Computed values

- monoclinic potassium hexachlorotellurate(IV): r2SCAN+rVV10 electron mass parallel to the b-axis 0.76 m_0, m_e* (24° from [101]) 0.93 m_0, m_e* (11° from [10−1]) 1.6 m_0
- CaIn6Ni in P4/mmm, #123: DFT (r2SCAN) R(450 nm) 69 %, R(550 nm) 67 %, R(633 nm) 63 %, R(650 nm) 62 %
- Am5LaN6 in C2/m, #12: DFT (r2SCAN) magnetic moment 2.50 μB per atom
- Mn2Zr in R-3m, #166: DFT (r2SCAN) R(450 nm) 50 %, R(550 nm) 55 %, R(633 nm) 56 %, R(650 nm) 56 %